At the r2SCAN on HSE06 geometries level, the N_O-Znᵢ complex in wurtzite zinc monoxide (charge +2, spin 1/2, about C1 symmetry, nucleus: Zn with 3 O at 1.85 to 2.20 Å, 1 N at 1.97 Å and 2 Zn at 2.48 to 2.67 Å, 1.97 Å from the atom with the most spin) (remark: the isotropic part lacks core polarization) shows an isotropic part of the zinc-67 hyperfine coupling of -21.0 MHz and a ⁶⁷Zn anisotropic hyperfine constant b (A∥ = a + 2b) of -1.99 MHz.
At the r2SCAN on HSE06 geometries level, the Si_Ga-Zn_Ga complex in indium gallium zinc oxide (P2/m, no. 10) (Ga and Zn ordered in rows, charge +1, spin 1/2, about C1 symmetry, nucleus: Zn with 4 O at 1.94 to 1.99 Å, 2.5 Å from the atom with the most spin) (remark: the isotropic part lacks core polarization) shows an isotropic part of the zinc-67 hyperfine coupling of -21.3 MHz and a ⁶⁷Zn anisotropic hyperfine constant b (A∥ = a + 2b) of 4.38 MHz.